At the HSE06 ΔSCF on r²SCAN+rVV10 geometries level, a Cl atom (bonded to Al; accepting an H bond from O; one of 2 alike) of intact adsorbed AlMeCl2 on am-Al₂O₃ with a surface OH concentration of 7.2 per nm² (at a coverage of 0.90/nm²) (remark: its lab check passed, but had no case like this; one small patch, and a learned potential made the glass; the surface is metastable, as it has a lower form) shows a core-level Cl 2p3/2 binding energy (from the vacuum level of the adsorbate-free surface, calibrated to one measured line) of 204.34 eV.
At the r²SCAN level, Cl on O's site in amorphous In-Zn oxide (In:Zn = 1:2) (charge +1, as a chloride ion, with Cl bonded to Zn at 2.30 Å, Zn at 2.48 Å, In at 2.51 Å, In at 2.85 Å) (remark: a learned potential made the glass) shows a highest harmonic wavenumber of the defect's atoms, with the host held of 284 cm-1 and a Bader charge of that Cl of -0.63 e.
At the r²SCAN ΔSCF on r²SCAN+rVV10 geometries level, a C atom (bonded to 2 H and 2 C) of intact adsorbed (2,4-dimethylpentadienyl)(ethylcyclopentadienyl)ruthenium on bare RuAl(110) (coverage 1.00 per nm²) (remark: its lab check passed, but had no case like this; partly dissociated, with a bond stretched by over 18%) shows a core-level C 1s binding energy (from the Fermi level, calibrated to one measured line) of 284.88 eV.
According to transition-state theory on optB88-vdW//r²SCAN+rVV10, Mo(CO)6 adsorbed on a full inhibitor layer of butyltrihydroxysilane (bound by Si(nBu)(OH)3 + H* → SiC4H11O2* + H2O; 2.8 per nm²) on amorphous SiO₂ film surface with an areal OH density of 4.1/nm² (lateral cell area 1.45 nm², under 10 Pa of gas) (remark: not checked against measurements; one patch of a glass that a learned potential made; the slab has a lower form; with estimated vibrations) has a log10 of the equilibrium fractional coverage by the intact molecule, ignoring reactions (250 °C) of -4.5.
According to HSE06-D3(BJ)//r²SCAN+rVV10 with a ωB97M-V cluster correction, the etch step (*Si)SiCl3 + HCl(g) → *SiH + SiCl4(g) (HCl breaking the last Si-Si back bond; once the site has reacted with 2 Cl2) on Si₀.₅Ge₀.₅(100)-(2×1) with one Cl per dimer atom (1.22 nm² supercell) (remark: r2SCAN+rVV10 missed its lab check on barriers; a barrierless path may exist; a higher saddle may lie on the way; includes the strain of a crowded layer; one random arrangement of the alloy; other bonds change too; the saddle covers only a later part of the step; the saddle covers only part of the step) has a reverse barrier (from the adsorbed products) of 3.07 eV.
According to HSE06 on r²SCAN geometries, an O atom (bonded to 1 In, 1 Ga and 1 Zn; 3.08 Å from the defect) at an O vacancy holding one H (charge +1; as H on metal; the missing O was bonded to 1 In, 1 Ga and 1 Zn; nearest metals Zn at 1.9 Å, In at 2.2 Å, Zn at 2.7 Å, Ga at 2.9 Å and In at 3.2 Å) in a-InGaZnO₄ (low density, 5.24 g/cc) (remark: such values missed their lab check; a learned potential made the glass) has a quadrupole coupling C_Q of ¹⁷O of 5.23 MHz.
At the r²SCAN+rVV10 level, a vacuum-separated ZrO₂ (001) slab containing 6 cation planes and constructed from the non-centrosymmetric orthorhombic structure (space group Pca2_1) (polar axis along c, 1×2 supercell, 1 O²⁻ transferred from the negative to the positive surface per 53 Å²) (remark: not checked against measurements) shows a mean bond length of O bound to 2 cations (at the polarization's positive face) of 1.99 Å, a mean Bader charge of O bound to 2 cations (at the polarization's positive face) of -1.27 e, a mean bond length of O bound to 4 cations (at the polarization's positive face) of 2.25 Å and a mean Bader charge of O bound to 4 cations (at the polarization's positive face) of -1.38 e.
At the PBEsol level, a single Cu adatom on Cu(111) with 25% of the surface-layer atoms replaced by Al (remark: the same calculation in r2SCAN+rVV10 missed its lab check on metal adatoms; the added element's arrangement is assumed) shows an adsorption energy from the free atom (negative if bound) of -3.153 eV.
At the rev-vdW-DF2 level, an ordered monolayer of the phosphonic acid C11H25O3P (R-PO(OH)2 → RPO3H* + H*, R = undecyl, H* on a surface anion) on pristine (1̄11) facet of monoclinic-phase HfO₂ (4.58 molecules per square nanometre, with 2 in the computational cell) (remark: this kind of calculation missed its lab check; a proton has passed between the heads, so the equation gives their average form) shows a monolayer thickness (from the uncoated surface's top atom to the molecules', not counting H) of 13.8 Å.
According to harmonic transition-state theory on RPBE//rev-vdW-DF2, the reaction Zn(C2H5)(hfac)* → Zn(hfac)* + C2H5* on Rh(111) (hfac: hexafluoroacetylacetonate) (remark: the reactant is unbound in this method, so this means little) has a log10 of the forward rate constant in s⁻¹ (200 °C) of 11.4, a log10 of the forward rate constant in s⁻¹ (300 °C) of 11.6 and a log10 of the forward rate constant in s⁻¹ (400 °C) of 11.7.
At the r²SCAN level, carbon interstitial impurity at the Σ75 asymmetric boundary in bcc tungsten ((3 4̄ 0)/(2 1̄1 10), 52.2° misorientation) (site ranked 3 of 135 by stability with a machine-learned interatomic potential (1 = most stable), 0.66 solute atoms/nm²) (remark: not checked against measurements) shows a segregation energy from its most stable site in bulk W (negative if bound) of -2.61 eV.
According to transition-state theory on optB88-vdW//r²SCAN+rVV10, the reaction Ru(EtCp)(dmpd) → Ru(EtCp)* + dmpd* (Ru(EtCp)(dmpd) = (2,4-dimethylpentadienyl)(ethylcyclopentadienyl)ruthenium) on clean (100)-oriented TiN surface (lateral cell area 1.16 nm², under 10 Pa of gas) (remark: r2SCAN+rVV10 missed its lab check on sticking probabilities; a higher saddle may lie on the way; crowded by its periodic images; the product can fall back, so it assumes a further step that takes 1 s) has a log10 of the net rate per site in s⁻¹, ignoring competing reactions (150 °C) of -1.8, a log10 of the net rate per site in s⁻¹, ignoring competing reactions (250 °C) of -3.0, a log10 of the net rate per site in s⁻¹, ignoring competing reactions (350 °C) of -4.7 and a log10 of the net rate per site in s⁻¹, ignoring competing reactions (450 °C) of -5.9.